Simulation summary

Ti2CrCo [Fm-3m], (110) surface, 4.2 Å film by MACE-MPA-0 (machine-learned potential) -> specific surface energy 1.84 J/m2